GAM gives a neutral Se vacancy defect (site 2 of 9) in Pt5SSe9 (P3m1, trigonal) (60-atom cell) a density of states N(E) averaged over approximately E_F ± 0.4 eV of 0.266 states/eV per atom. r2SCAN gives MnCoPdAu6 (Cm, monoclinic) a density of states N(E) averaged over approximately E_F ± 0.4 eV of 0.353 states/eV per atom, a spin polarization near E_F of -20.87 %, a shear modulus (VRH average) of 32.83 GPa, a Hill-averaged Young's modulus of 91.79 GPa, a highest spin moment of any atom of 4.377 Bohr magnetons and an alloy formation enthalpy from the C2/m parent compounds Mn2PdAu6 and Co2PdAu6 of 2.902 meV atom⁻¹. r2SCAN gives Cu-site Au (next to 2 Cu, 6 Ni and 4 Sn) in Ni3Cu3Sn2 (Pmmm, orthorhombic) (1 in 12) a density of states N(E) averaged over approximately E_F ± 0.4 eV of 0.505 states/eV per atom. HSE06 predicts that Sn-site In (6-fold site) in LaRh6Sn4 (P-6m2, hexagonal) (12.5% In) has a density of states N(E) averaged over approximately E_F ± 0.4 eV of 0.340 states/eV per atom. r2SCAN gives Sc3TlB (Pm-3m, cubic) a density of states N(E) averaged over approximately E_F ± 0.4 eV of 0.855 states/eV per atom. PBEsol predicts that CdIrAl2 (Cmcm, orthorhombic) has a density of states N(E) averaged over approximately E_F ± 0.4 eV of 0.332 states/eV per atom. r2SCAN predicts that V4AgAuS8 (Cm, monoclinic) has a density of states N(E) averaged over approximately E_F ± 0.4 eV of 0.577 states/eV per atom and an alloy formation enthalpy from the Imm2 parent compounds V2AuS4 and V2AgS4 of -2.728 meV atom⁻¹. HISS+SOC predicts that C-site P in W2C (Pbcn, orthorhombic) (12.5% P) (remark: doubtful: the cell isn't fully relaxed) has a density of states N(E) averaged over approximately E_F ± 0.4 eV of 0.382 states/eV per atom. HSE06 predicts that Cu-site Fe in LTO La2CuO4 (1 in 4) has a density of states N(E) averaged over approximately E_F ± 0.4 eV of 0.002 states/eV per atom, a total magnetic moment per cell of 3 Bohr magnetons and a highest spin moment of any atom of 3.371 Bohr magnetons. rev-vdW-DF2 predicts that Au2CuSn3 (Cmcm, orthorhombic) has a density of states N(E) averaged over approximately E_F ± 0.4 eV of 0.383 states/eV per atom. OFR2 gives CoPt7 (Fm-3m) a density of states N(E) averaged over approximately E_F ± 0.4 eV of 1.162 states/eV per atom, a spin polarization near E_F of -15.72 %, a highest spin moment of any atom of 2.214 Bohr magnetons and a mixing energy relative to Co and Pt in the Fm-3m structure of -45.88 meV atom⁻¹. HSEsol gives a neutral N vacancy (site 1 of 2) in In8N3As5 (I-4m2) (32-atom cell) a density of states N(E) averaged over approximately E_F ± 0.4 eV of 0.145 states/eV per atom. HISS predicts that Zr substituting for Y in YCu4 (Fmmm) (1 in 6) has a density of states N(E) averaged over approximately E_F ± 0.4 eV of 0.354 states/eV per atom. HISS predicts that hexagonal Ni3Sn has a density of states N(E) averaged over approximately E_F ± 0.4 eV of 0.337 states/eV per atom. rVV10 predicts that BaBi4O6Cl2 (I4/mmm, tetragonal) has a density of states N(E) averaged over approximately E_F ± 0.4 eV of 0.191 states/eV per atom. MS2 predicts that Bi substituting for Sn (site 1 of 5) in Sn5Ge11 (Cm) (1 in 15) (remark: doubtful) has a density of states N(E) averaged over approximately E_F ± 0.4 eV of 0.160 states/eV per atom.